First-principles data

With WC, we obtain for a neutral vacancy on the S sublattice (VS) (site 1 of 3) in a sheet of PtNb2S6 (27-atom host supercell) a work function Φ of 5.50 eV.